Formula & Symmetry & System & Method & Magnetization M [μB/atom] \\
\hline
Co2N3 & P-3m1 & - & PBEsol & 0.16 \\
MnFePtNi & Pmmm & [100] axis strained uniaxially by +0.8% & PBE & 1.78 \\